{"formula": "amorphous SiO2 film surface with an areal OH density of 4.1/nm²", "case": "reaction [C4H7O2]* + MoCl5 → Cl* + [C4H7O2]MoCl4 at a full inhibitor layer of butanoic acid (bound by nPrCOOH + OH* → C4H7O2* + H2O; 3.4 per nm²), less one molecule per cell,, 1.45 nm² supercell, gas pressure 10 Pa", "xc": "transition-state theory on rev-vdW-DF2//r²SCAN+rVV10", "remark": "not checked against measurements; one patch of a glass that a learned potential made; the slab has a lower form; with estimated vibrations", "log10(net TOF / s⁻¹) at 250 °C, without competing reactions": -9.4, "log10(net TOF / s⁻¹) at 400 °C, without competing reactions": -7.4, "log10(net TOF / s⁻¹) at 550 °C, without competing reactions": -6.2}
{"formula": "amorphous MoO3 slab with a surface OH density of 4.1 per nm², modeling the native oxide on molybdenum", "case": "reaction O-H* + HfCl4 → O-HfCl3* + HCl at a full inhibitor layer of butanethiol (bound by BuSH + OH* → C4H9S* + H2O; 4.1 per nm²), less one molecule per cell,, 1.46 nm² supercell, gas pressure 10 Pa", "xc": "transition-state theory on r²SCAN+rVV10", "remark": "not checked against measurements; from a constrained structure, not a true saddle; one patch of a glass that a learned potential made; the products lie above the transition state; the separated products may be too high; with estimated vibrations", "log10(net TOF / s⁻¹) at 150 °C, without competing reactions": 2.8, "log10(net TOF / s⁻¹) at 250 °C, without competing reactions": 4.0, "log10(net TOF / s⁻¹) at 350 °C, without competing reactions": 3.9}